First-principles data

* O interstitial in low-density amorphous InGaZnO4 (5.24 g/cm³), site with a peroxide configuration at q = 0, O–Ga and O–Zn bonds of 1.89 and 2.11 Å on one O and 1.93 and 2.18 Å on the other, respectively: HISS (remark: a learned potential made the glass; not checked against measurements, and a related check on crystals missed; a single hole may be bound too weakly; one site in one model; a lower form of another sort isn't counted) effective two-electron correlation energy (U_eff) -1.84 eV